Simulation summary

1. a free-standing (010) film of 6 cation layers cut from polar orthorhombic (Pca21) Hf0.5Zr0.5O2, polar axis c, Hf and Zr in alternate planes, 2×1 cell, bare, doped with 1 Si for Hf per 53 Å² cell, dopants in the second cation layer: r2SCAN+rVV10 (remark: this method missed its lab check) segregation energy relative to the film center (negative = favorable) -0.904 eV per Si